Relaxed structures from a DFT study of Sc on Hf's site next to Sc on Hf's site in HfO2 (Pca21)

They can include metastable forms and reference structures, such as a clean host or a free molecule. Learned potentials proposed many of the starting structures, and made any amorphous part.

A periodic cell (Hf46O96Sc2), relaxed in HSE06:
144
Lattice="-5.245 -10.0681 5.0615 -5.245 5.0341 -10.1229 5.245 -5.0341 -10.1229" pbc="T T T"
Hf -0.179 -1.172 -17.721
O -1.424 -4.854 -16.428
O -1.405 0.189 -16.448
O -0.7 -2.177 -15.899
Hf -2.471 -6.233 -15.169
Hf 0.174 -3.858 -15.166
Hf -2.444 -1.176 -15.178
Sc -5.026 -8.996 -15.123
O -3.835 -5.216 -13.918
O -1.196 -4.838 -13.89
O -3.826 -0.197 -13.92
O -1.209 0.185 -13.918
O -4.525 -7.885 -13.352
O -1.897 -7.194 -13.356
O -4.524 -2.85 -13.366
O 0.782 -2.856 -13.354
O -1.888 -2.184 -13.371
Hf 2.561 -3.904 -12.772
Hf -2.818 -8.888 -12.669
Hf -0.137 -1.175 -12.658
Hf -5.428 -6.227 -12.63
Hf -0.158 -6.185 -12.628
Hf -2.8 -3.858 -12.649
Hf -2.786 1.162 -12.644
O 3.816 -4.97 -11.468
O -4.034 -10.26 -11.39
O -1.4 -9.845 -11.399
O -4.044 -5.219 -11.373
O 1.209 -4.966 -11.379
O -1.456 -4.865 -11.357
O -4.027 -0.201 -11.387
O -1.406 0.155 -11.389
O -0.582 -2.201 -10.852
O -3.319 -7.915 -10.836
O -5.935 -7.193 -10.794
O -0.683 -7.153 -10.808
O -3.302 -2.865 -10.833
O -5.946 -2.168 -10.837
O -3.315 2.14 -10.826
Hf -2.45 -11.233 -10.16
Hf -5.076 -8.898 -10.11
Hf 0.172 -8.871 -10.138
Hf -2.496 -6.241 -10.103
Hf 2.806 -6.183 -10.114
Hf -5.086 -3.863 -10.111
Hf -2.44 -1.178 -10.118
Hf -5.068 1.163 -10.114
Hf 0.021 -3.933 -10.029
O -3.823 -10.262 -8.857
O -1.216 -9.87 -8.885
O 1.366 -5.234 -8.863
O 3.994 -4.853 -8.859
O -3.821 -0.212 -8.857
O -1.216 0.179 -8.862
O -3.85 -5.224 -8.846
O -1.258 -4.883 -8.817
O -6.464 -4.844 -8.847
O -6.459 0.183 -8.845
O -1.85 -12.26 -8.438
O 0.771 -2.819 -8.427
O -1.871 -2.221 -8.351
O -4.534 -7.898 -8.305
O 0.703 -7.915 -8.302
O -7.172 -7.208 -8.301
O -1.922 -7.224 -8.291
O 3.323 -7.22 -8.315
O -4.538 -2.859 -8.306
O -7.166 -2.172 -8.31
O -4.549 2.155 -8.3
Hf -0.188 -11.195 -7.656
Hf -2.795 -8.914 -7.56
Hf 2.457 -8.899 -7.577
Hf -5.429 -6.21 -7.59
Hf -0.171 -6.247 -7.554
Hf -8.072 -3.851 -7.562
Hf -2.818 -3.864 -7.572
Hf 2.471 -3.842 -7.604
Hf -5.427 -1.181 -7.577
Hf -0.153 -1.161 -7.6
Hf -2.797 1.18 -7.593
O 1.189 -10.295 -6.322
O -4.044 -10.236 -6.316
O -1.354 -9.876 -6.338
O -9.235 -5.275 -6.331
O -4.04 -5.228 -6.318
O 1.217 -5.218 -6.33
O -1.417 -4.851 -6.317
O -6.652 -4.83 -6.321
O -4.044 -0.186 -6.324
O -1.411 0.176 -6.347
O -2.434 -12.764 -5.927
O -1.015 -12.446 -5.869
O -3.313 -7.904 -5.76
O 1.917 -7.901 -5.784
O -5.957 -7.205 -5.789
O -0.697 -7.198 -5.751
O -3.348 -2.86 -5.796
O 1.91 -2.855 -5.794
O -8.668 -2.824 -5.8
O -5.978 -2.184 -5.782
O -0.704 -2.195 -5.825
O -3.323 2.16 -5.78
Hf -5.08 -8.881 -5.052
Hf 0.176 -8.903 -5.058
Hf -7.709 -6.21 -5.07
Hf -5.091 -3.861 -5.053
Hf 0.176 -3.865 -5.056
Hf -2.441 -1.198 -5.086
Hf -2.457 -6.204 -5.043
Sc -2.465 -11.014 -4.901
O -1.199 -9.822 -3.759
O -9.092 -5.258 -3.781
O -3.835 -5.193 -3.798
O -6.479 -4.839 -3.805
O -1.207 -4.847 -3.793
O -3.825 -0.228 -3.802
O -1.2 0.169 -3.838
O -3.874 -10.18 -3.74
O -4.533 -7.848 -3.259
O -7.163 -7.206 -3.252
O 0.717 -2.883 -3.25
O -1.894 -2.192 -3.297
O -1.912 -12.196 -3.163
O -1.922 -7.179 -3.227
O -4.548 -2.847 -3.245
Hf -2.794 -8.857 -2.494
Hf -5.419 -6.185 -2.538
Hf -0.165 -6.205 -2.527
Hf -2.787 -3.844 -2.533
Hf -0.147 -1.189 -2.513
O -4.025 -5.196 -1.265
O -1.41 -4.836 -1.257
O -4.04 -10.243 -1.246
O -1.419 -9.867 -1.239
O -5.946 -7.192 -0.766
O -3.358 -2.789 -0.765
O -3.332 -7.876 -0.71
O -0.7 -2.202 -0.707
Hf -2.459 -11.237 0.012
Hf -5.074 -8.867 -0.004
Hf -2.442 -6.201 0.009
O -3.844 -10.242 1.269
O -3.847 -5.214 1.259
O -4.544 -7.875 1.795

A periodic cell (Hf46O96Sc2, charge -2), relaxed in HSE06:
144
Lattice="-5.245 -10.0681 5.0615 -5.245 5.0341 -10.1229 5.245 -5.0341 -10.1229" pbc="T T T"
Hf -0.178 -1.155 -17.732
O -1.416 -4.856 -16.45
O -1.408 0.197 -16.444
O -0.712 -2.171 -15.905
Hf -2.466 -6.223 -15.182
Hf 0.185 -3.854 -15.159
Hf -2.445 -1.175 -15.181
O -3.843 -5.222 -13.918
O -1.23 -4.831 -13.914
O -3.835 -0.188 -13.915
O -1.21 0.187 -13.917
O -1.914 -7.205 -13.371
O -4.544 -2.866 -13.368
O 0.691 -2.842 -13.398
O -1.934 -2.163 -13.363
O -4.531 -7.892 -13.316
Hf -2.815 -8.895 -12.654
Hf -0.155 -6.189 -12.657
Hf -2.794 -3.864 -12.654
Hf -0.159 -1.188 -12.654
Hf -5.413 -6.223 -12.649
Sc 2.45 -3.854 -12.615
Hf -2.798 1.18 -12.646
O -4.043 -10.253 -11.381
O -1.412 -9.887 -11.383
O -4.029 -5.224 -11.384
O 1.195 -5.237 -11.368
O 3.83 -4.89 -11.417
O -1.412 -4.845 -11.389
O -4.034 -0.192 -11.389
O -1.412 0.192 -11.389
O -3.317 -7.903 -10.814
O -5.941 -7.195 -10.82
O -0.705 -7.205 -10.829
O -3.33 -2.865 -10.838
O 1.894 -2.859 -10.785
O -5.944 -2.174 -10.838
O -0.714 -2.171 -10.846
O -3.319 2.154 -10.825
Hf -2.444 -11.262 -10.094
Hf -5.07 -8.895 -10.118
Hf 0.171 -8.895 -10.115
Hf -2.443 -6.21 -10.117
Hf 2.802 -6.173 -10.143
Hf -5.076 -3.863 -10.115
Hf 0.185 -3.86 -10.127
Hf -2.451 -1.173 -10.127
Hf -5.079 1.176 -10.116
O -3.833 -10.244 -8.857
O -3.831 -5.219 -8.853
O -6.448 -4.853 -8.852
O -1.217 -4.843 -8.853
O 3.999 -4.845 -8.852
O -3.837 -0.196 -8.859
O -6.455 0.183 -8.856
O -1.216 0.186 -8.867
O -1.211 -9.866 -8.847
O 1.396 -5.231 -8.85
O -1.907 -12.23 -8.325
O -4.541 -7.893 -8.301
O 0.698 -7.896 -8.3
O -7.161 -7.204 -8.3
O -1.92 -7.195 -8.296
O 3.327 -7.212 -8.311
O -4.538 -2.864 -8.304
O 0.695 -2.874 -8.287
O -7.152 -2.178 -8.314
O -1.921 -2.171 -8.319
O -4.547 2.169 -8.314
Hf -0.199 -11.279 -7.564
Hf -2.789 -8.895 -7.589
Hf 2.452 -8.891 -7.586
Hf -5.413 -6.207 -7.581
Hf -0.166 -6.202 -7.587
Hf -8.053 -3.859 -7.564
Hf -2.789 -3.854 -7.582
Hf 2.457 -3.868 -7.6
Hf -5.417 -1.171 -7.582
Hf -0.174 -1.177 -7.592
Hf -2.8 1.179 -7.595
O -4.033 -10.252 -6.331
O 1.207 -10.243 -6.325
O -1.415 -9.857 -6.319
O -9.233 -5.257 -6.34
O -4.023 -5.222 -6.322
O 1.217 -5.218 -6.32
O -6.632 -4.833 -6.322
O -1.406 -4.844 -6.322
O -4.029 -0.18 -6.334
O -1.412 0.188 -6.344
O -0.717 -12.216 -5.774
O -3.329 -7.891 -5.775
O 1.913 -7.892 -5.773
O -5.952 -7.201 -5.779
O -0.701 -7.198 -5.771
O -3.324 -2.86 -5.774
O 1.928 -2.865 -5.763
O -8.566 -2.846 -5.804
O -5.938 -2.165 -5.771
O -0.706 -2.176 -5.792
O -3.327 2.175 -5.796
Hf -2.438 -11.268 -5.06
Hf -5.077 -8.893 -5.062
Hf 0.164 -8.901 -5.061
Hf -7.719 -6.188 -5.064
Hf -2.448 -6.206 -5.055
Hf -5.07 -3.855 -5.051
Sc 0.164 -13.925 -5.047
Hf 0.175 -3.844 -5.048
Hf -2.455 -1.151 -5.034
O -3.845 -10.257 -3.798
O -1.215 -9.875 -3.788
O -9.083 -5.241 -3.78
O -3.834 -5.223 -3.793
O -1.209 -4.853 -3.794
O -6.465 -4.846 -3.798
O -3.869 -0.219 -3.805
O -1.18 0.147 -3.837
O -4.54 -7.896 -3.253
O -7.161 -7.21 -3.252
O -1.917 -2.191 -3.257
O -1.931 -12.223 -3.218
O -1.919 -7.209 -3.248
O -4.55 -2.877 -3.232
O 0.706 -2.859 -3.242
Hf -2.795 -8.903 -2.532
Hf -5.427 -6.208 -2.527
Hf -0.172 -6.212 -2.526
Hf -2.795 -3.852 -2.515
Hf -0.178 -1.137 -2.506
O -4.031 -10.262 -1.269
O -1.411 -9.874 -1.256
O -4.037 -5.229 -1.262
O -1.414 -4.86 -1.263
O -3.321 -7.899 -0.729
O -5.947 -7.213 -0.73
O -3.326 -2.866 -0.714
O -0.71 -2.194 -0.719
Hf -2.449 -11.24 0.01
Hf -5.08 -8.903 0.005
Hf -2.459 -6.217 0.012
O -3.822 -10.246 1.257
O -3.827 -5.216 1.265
O -4.53 -7.893 1.793

A periodic cell (Hf46O96Sc2), relaxed in DD-r2SCAN (21.2% exact exchange):
144
Lattice="-5.2256 -10.0338 5.043 -5.2256 5.0169 -10.086 5.2256 -5.0169 -10.086" pbc="T T T"
Hf -0.178 -1.166 -17.657
O -1.411 -4.831 -16.369
O -1.391 0.195 -16.388
O -0.691 -2.162 -15.829
Sc -5.015 -8.969 -15.075
Hf -2.462 -6.209 -15.114
Hf 0.173 -3.846 -15.112
Hf -2.435 -1.169 -15.122
O -3.828 -5.203 -13.866
O -3.818 -0.201 -13.87
O -1.211 0.191 -13.867
O -1.198 -4.816 -13.841
O -4.516 -7.863 -13.292
O -1.896 -7.162 -13.295
O 0.772 -2.852 -13.293
O -4.513 -2.846 -13.305
O -1.887 -2.168 -13.31
Hf 2.551 -3.889 -12.723
Hf -2.808 -8.858 -12.624
Hf -5.406 -6.201 -12.584
Hf -0.157 -6.161 -12.581
Hf -2.788 -3.846 -12.602
Hf -0.136 -1.169 -12.611
Hf -2.774 1.158 -12.597
O -4.012 -10.229 -11.35
O -1.388 -9.804 -11.358
O 3.814 -4.944 -11.424
O -4.021 -5.205 -11.332
O 1.215 -4.958 -11.335
O -1.442 -4.841 -11.318
O -4.003 -0.205 -11.346
O -1.392 0.162 -11.347
O 2.784 -2.7 -10.933
O -3.3 -7.894 -10.785
O -0.674 -7.12 -10.756
O -3.284 -2.862 -10.78
O -5.917 -2.152 -10.786
O -0.576 -2.184 -10.799
O -3.296 2.126 -10.773
O -5.907 -7.16 -10.743
Hf -2.442 -11.191 -10.123
Hf -5.057 -8.868 -10.074
Hf 0.171 -8.841 -10.101
Hf -2.486 -6.216 -10.067
Hf 2.795 -6.158 -10.079
Hf -5.067 -3.85 -10.074
Hf -2.431 -1.171 -10.081
Hf -5.05 1.158 -10.077
Hf 0.026 -3.919 -9.994
O -1.219 -9.829 -8.852
O -3.816 -10.231 -8.826
O -3.841 -5.21 -8.814
O 1.355 -5.22 -8.83
O -1.258 -4.858 -8.788
O -6.447 -4.82 -8.815
O 3.972 -4.829 -8.827
O -3.815 -0.216 -8.825
O -6.443 0.19 -8.813
O -1.22 0.186 -8.83
O -1.852 -12.21 -8.394
O 0.763 -2.815 -8.383
O -4.523 -7.877 -8.262
O 0.694 -7.894 -8.259
O -7.151 -7.175 -8.259
O 3.303 -7.187 -8.272
O -4.527 -2.855 -8.263
O -7.145 -2.156 -8.268
O -1.87 -2.203 -8.307
O -4.538 2.141 -8.257
O -1.92 -7.189 -8.249
Hf -0.188 -11.156 -7.627
Hf -5.407 -6.185 -7.562
Hf 2.463 -3.829 -7.575
Hf -0.152 -1.154 -7.572
Hf -2.786 1.175 -7.566
Hf -2.783 -8.884 -7.534
Hf 2.448 -8.869 -7.549
Hf -0.169 -6.221 -7.528
Hf -2.806 -3.851 -7.544
Hf -8.04 -3.839 -7.536
Hf -5.406 -1.173 -7.55
O 1.189 -10.265 -6.298
O -4.022 -10.205 -6.294
O -1.344 -9.837 -6.315
O -9.192 -5.263 -6.311
O -4.016 -5.215 -6.296
O 1.221 -5.204 -6.307
O -6.62 -4.806 -6.298
O -1.403 -4.828 -6.296
O -4.02 -0.191 -6.3
O -1.397 0.183 -6.324
O -1.021 -12.4 -5.835
O 1.917 -7.881 -5.751
O -5.928 -7.171 -5.756
O -3.328 -2.857 -5.762
O 1.91 -2.852 -5.759
O -8.632 -2.819 -5.768
O -0.695 -2.179 -5.792
O -3.294 -7.883 -5.727
O -0.689 -7.165 -5.719
O -5.949 -2.168 -5.749
O -3.304 2.147 -5.747
Hf -7.68 -6.186 -5.05
Hf -2.433 -1.19 -5.067
Hf -5.062 -8.851 -5.033
Hf 0.174 -8.872 -5.038
Hf -2.448 -6.18 -5.026
Hf 0.176 -3.853 -5.037
Hf -5.072 -3.848 -5.035
Sc -2.461 -10.974 -4.887
O -9.066 -5.245 -3.769
O -3.828 -5.18 -3.784
O -6.462 -4.815 -3.792
O -1.21 -4.823 -3.78
O -3.817 -0.23 -3.787
O -1.201 0.173 -3.826
O -3.869 -10.148 -3.727
O -1.201 -9.78 -3.746
O -1.892 -2.176 -3.272
O -4.522 -7.827 -3.234
O -7.143 -7.173 -3.226
O -1.921 -7.146 -3.204
O 0.708 -2.88 -3.225
O -4.537 -2.843 -3.222
O -1.912 -12.145 -3.138
Hf -2.782 -8.827 -2.486
Hf -5.398 -6.16 -2.528
Hf -0.163 -6.18 -2.517
Hf -2.776 -3.832 -2.524
Hf -0.145 -1.183 -2.506
O -4.002 -5.184 -1.26
O -1.397 -4.813 -1.253
O -4.017 -10.213 -1.242
O -1.406 -9.826 -1.235
O -3.339 -2.786 -0.751
O -3.313 -7.856 -0.696
O -5.917 -7.158 -0.749
O -0.691 -2.185 -0.691
Hf -2.449 -11.196 0.011
Hf -5.055 -8.839 -0.005
Hf -2.434 -6.176 0.009
O -3.836 -10.212 1.263
O -3.84 -5.201 1.254
O -4.535 -7.855 1.801

A periodic cell (Hf46O96Sc2, charge -2), relaxed in DD-r2SCAN (21.2% exact exchange):
144
Lattice="-5.2256 -10.0338 5.043 -5.2256 5.0169 -10.086 5.2256 -5.0169 -10.086" pbc="T T T"
Hf -0.177 -1.149 -17.668
O -1.403 -4.832 -16.392
O -1.395 0.202 -16.386
O -0.704 -2.156 -15.836
Hf -2.458 -6.2 -15.128
Hf 0.183 -3.844 -15.105
Hf -2.437 -1.168 -15.127
O -3.837 -5.211 -13.869
O -1.234 -4.809 -13.866
O -3.829 -0.193 -13.867
O -1.214 0.192 -13.869
O -4.522 -7.873 -13.254
O -1.914 -7.173 -13.312
O -4.534 -2.863 -13.308
O 0.682 -2.841 -13.338
O -1.933 -2.148 -13.303
Hf -2.804 -8.867 -12.61
Hf -5.393 -6.199 -12.605
Hf -0.155 -6.167 -12.612
Hf -2.784 -3.852 -12.609
Sc 2.444 -3.843 -12.572
Hf -0.158 -1.183 -12.61
Hf -2.787 1.174 -12.602
O 3.825 -4.867 -11.374
O -4.012 -0.198 -11.35
O -4.02 -10.225 -11.341
O -1.399 -9.847 -11.344
O -4.007 -5.212 -11.345
O 1.198 -5.224 -11.33
O -1.4 -4.823 -11.349
O -1.398 0.197 -11.35
O -3.299 -7.883 -10.764
O -5.913 -7.162 -10.769
O -0.697 -7.173 -10.778
O -3.312 -2.863 -10.788
O -5.917 -2.159 -10.788
O -0.705 -2.156 -10.795
O -3.3 2.139 -10.774
O 1.894 -2.857 -10.733
Hf -2.436 -11.221 -10.06
Hf -5.053 -8.866 -10.083
Hf 0.169 -8.866 -10.08
Hf -2.436 -6.186 -10.081
Hf 2.791 -6.149 -10.107
Hf -5.059 -3.852 -10.079
Hf 0.183 -3.85 -10.092
Hf -2.443 -1.167 -10.092
Hf -5.061 1.17 -10.081
O -3.828 -10.214 -8.827
O -1.215 -9.825 -8.818
O -3.826 -5.207 -8.822
O 1.382 -5.218 -8.82
O -6.434 -4.83 -8.822
O -1.221 -4.82 -8.823
O 3.976 -4.824 -8.82
O -3.831 -0.201 -8.83
O -6.44 0.189 -8.826
O -1.22 0.191 -8.837
O -1.907 -12.178 -8.285
O -4.531 -7.874 -8.26
O 0.689 -7.876 -8.258
O -7.142 -7.171 -8.259
O -1.92 -7.162 -8.254
O 3.308 -7.18 -8.27
O -4.529 -2.862 -8.263
O -7.133 -2.163 -8.273
O -1.921 -2.155 -8.277
O -4.537 2.154 -8.273
O 0.685 -2.872 -8.245
Hf -2.779 -8.866 -7.563
Hf 2.443 -8.863 -7.56
Hf -5.393 -6.183 -7.555
Hf -0.166 -6.178 -7.561
Hf 2.448 -3.856 -7.574
Hf -2.779 -3.843 -7.557
Hf -5.397 -1.165 -7.556
Hf -0.173 -1.171 -7.566
Hf -2.789 1.173 -7.57
Hf -0.197 -11.237 -7.54
Hf -8.023 -3.848 -7.538
O -4.01 -10.223 -6.31
O 1.211 -10.214 -6.304
O -1.402 -9.817 -6.299
O -9.191 -5.247 -6.32
O -4 -5.21 -6.301
O 1.22 -5.206 -6.3
O -6.6 -4.811 -6.301
O -1.394 -4.821 -6.301
O -4.006 -0.186 -6.314
O -1.399 0.194 -6.323
O -8.528 -2.845 -5.771
O -0.698 -2.16 -5.76
O -3.309 2.16 -5.765
O -0.708 -12.165 -5.743
O -3.31 -7.872 -5.744
O 1.912 -7.872 -5.741
O -5.924 -7.169 -5.748
O -0.693 -7.166 -5.738
O -3.306 -2.857 -5.742
O 1.926 -2.863 -5.732
O -5.911 -2.15 -5.739
Sc 0.161 -13.88 -5.031
Hf -2.43 -11.227 -5.044
Hf -5.059 -8.865 -5.046
Hf 0.162 -8.872 -5.044
Hf -7.691 -6.165 -5.047
Hf -2.44 -6.183 -5.038
Hf -5.053 -3.843 -5.034
Hf 0.173 -3.833 -5.032
Hf -2.447 -1.145 -5.019
O -3.839 -10.228 -3.786
O -1.219 -9.835 -3.777
O -9.057 -5.228 -3.769
O -3.828 -5.21 -3.781
O -6.449 -4.824 -3.786
O -1.213 -4.83 -3.782
O -3.864 -0.225 -3.795
O -1.186 0.155 -3.823
O -1.931 -12.173 -3.195
O -4.53 -7.876 -3.231
O -7.141 -7.178 -3.23
O -1.919 -7.176 -3.225
O -4.54 -2.874 -3.209
O 0.696 -2.856 -3.219
O -1.916 -2.176 -3.235
Hf -2.785 -8.874 -2.525
Hf -5.406 -6.184 -2.519
Hf -0.171 -6.189 -2.519
Hf -2.784 -3.841 -2.507
Hf -0.178 -1.131 -2.5
O -4.009 -10.232 -1.267
O -1.398 -9.834 -1.254
O -4.015 -5.217 -1.259
O -1.402 -4.838 -1.26
O -3.304 -7.879 -0.716
O -5.919 -7.18 -0.717
O -3.308 -2.863 -0.701
O -0.702 -2.179 -0.706
Hf -2.442 -11.199 0.008
Hf -5.063 -8.874 0.003
Hf -2.451 -6.193 0.01
O -3.818 -10.217 1.251
O -3.823 -5.205 1.26
O -4.52 -7.873 1.796

A periodic cell (Hf46O96Sc2), relaxed in r2SCAN:
144
Lattice="-5.2462 -10.0603 5.0588 -5.2462 5.0301 -10.1176 5.2462 -5.0301 -10.1176" pbc="T T T"
Hf -0.179 -1.169 -17.714
O -1.423 -4.842 -16.417
O -1.401 0.197 -16.436
O -0.692 -2.169 -15.879
Hf -2.471 -6.226 -15.163
Hf 0.174 -3.856 -15.16
Hf -2.444 -1.173 -15.172
Sc -5.032 -8.998 -15.126
O -3.838 -5.218 -13.908
O -1.198 -4.827 -13.882
O -3.828 -0.204 -13.911
O -1.211 0.193 -13.909
O -1.895 -2.175 -13.351
O -4.535 -7.884 -13.332
O -1.904 -7.181 -13.336
O -4.533 -2.853 -13.346
O 0.775 -2.859 -13.336
Hf 2.563 -3.899 -12.765
Hf -2.82 -8.881 -12.666
Hf -0.136 -1.173 -12.653
Hf -5.429 -6.218 -12.626
Hf -0.157 -6.178 -12.623
Hf -2.799 -3.856 -12.644
Hf -2.785 1.16 -12.639
O 3.827 -4.957 -11.459
O -4.032 -10.257 -11.385
O -1.397 -9.827 -11.393
O -4.041 -5.221 -11.366
O 1.218 -4.971 -11.37
O -1.452 -4.852 -11.351
O -4.024 -0.208 -11.379
O -1.402 0.163 -11.38
O 2.785 -2.709 -10.964
O -3.311 -7.914 -10.819
O -5.928 -7.179 -10.776
O -0.674 -7.138 -10.789
O -3.295 -2.868 -10.814
O -5.939 -2.158 -10.819
O -0.575 -2.191 -10.833
O -3.306 2.131 -10.806
Hf -2.451 -11.22 -10.158
Hf -5.077 -8.891 -10.107
Hf 0.173 -8.864 -10.136
Hf -2.495 -6.232 -10.101
Hf 2.806 -6.174 -10.113
Hf -5.086 -3.86 -10.109
Hf -2.441 -1.174 -10.114
Hf -5.069 1.161 -10.111
Hf 0.028 -3.929 -10.026
O -3.826 -10.259 -8.852
O -1.22 -9.852 -8.881
O 1.365 -5.236 -8.856
O 3.991 -4.841 -8.852
O -3.826 -0.219 -8.85
O -1.221 0.189 -8.855
O -3.852 -5.225 -8.84
O -1.259 -4.869 -8.813
O -6.469 -4.831 -8.842
O -6.464 0.192 -8.839
O -1.862 -12.24 -8.42
O 0.762 -2.823 -8.406
O -4.543 -7.897 -8.288
O 0.695 -7.914 -8.285
O -7.181 -7.194 -8.284
O -1.93 -7.208 -8.274
O 3.315 -7.207 -8.298
O -4.547 -2.862 -8.288
O -7.176 -2.162 -8.294
O -1.881 -2.208 -8.33
O -4.558 2.147 -8.282
Hf -0.191 -11.183 -7.655
Hf -2.795 -8.907 -7.561
Hf 2.458 -8.892 -7.575
Hf -5.429 -6.201 -7.589
Hf -0.17 -6.238 -7.553
Hf -2.818 -3.861 -7.57
Hf -8.073 -3.849 -7.564
Hf 2.471 -3.839 -7.6
Hf -5.428 -1.177 -7.575
Hf -0.154 -1.156 -7.597
Hf -2.798 1.178 -7.592
O 1.189 -10.297 -6.315
O -4.042 -10.232 -6.312
O -1.352 -9.858 -6.335
O -9.23 -5.282 -6.33
O -4.037 -5.231 -6.314
O 1.221 -5.22 -6.325
O -6.65 -4.817 -6.317
O -1.413 -4.838 -6.313
O -4.042 -0.193 -6.318
O -1.408 0.186 -6.341
O -1.013 -12.428 -5.85
O 1.925 -7.902 -5.768
O -5.949 -7.19 -5.774
O -3.34 -2.863 -5.78
O 1.92 -2.86 -5.774
O -8.664 -2.828 -5.786
O -5.971 -2.174 -5.766
O -0.695 -2.185 -5.808
O -3.315 2.154 -5.765
O -3.305 -7.903 -5.744
O -0.689 -7.184 -5.736
Hf -5.082 -8.875 -5.051
Hf 0.176 -8.896 -5.058
Hf -7.709 -6.203 -5.07
Hf -5.092 -3.859 -5.054
Hf 0.177 -3.863 -5.055
Hf -2.442 -1.193 -5.085
Hf -2.457 -6.196 -5.044
Sc -2.47 -11 -4.905
O -1.201 -9.806 -3.757
O -9.098 -5.262 -3.779
O -3.839 -5.195 -3.795
O -6.484 -4.827 -3.803
O -1.21 -4.835 -3.79
O -3.828 -0.234 -3.797
O -1.2 0.176 -3.836
O -3.881 -10.176 -3.736
O -1.901 -2.183 -3.282
O -4.542 -7.847 -3.244
O -7.172 -7.192 -3.236
O -1.93 -7.166 -3.214
O -4.557 -2.851 -3.231
O 0.709 -2.888 -3.234
O -1.922 -12.179 -3.143
Hf -2.794 -8.85 -2.495
Hf -5.42 -6.176 -2.539
Hf -0.164 -6.197 -2.528
Hf -2.787 -3.842 -2.535
Hf -0.146 -1.186 -2.517
O -4.021 -5.2 -1.263
O -1.407 -4.823 -1.255
O -4.037 -10.242 -1.244
O -1.416 -9.85 -1.238
O -5.938 -7.177 -0.751
O -3.349 -2.793 -0.753
O -3.324 -7.876 -0.697
O -0.691 -2.191 -0.692
Hf -2.458 -11.226 0.008
Hf -5.074 -8.861 -0.008
Hf -2.442 -6.192 0.006
O -3.846 -10.24 1.268
O -3.85 -5.215 1.259
O -4.554 -7.876 1.807
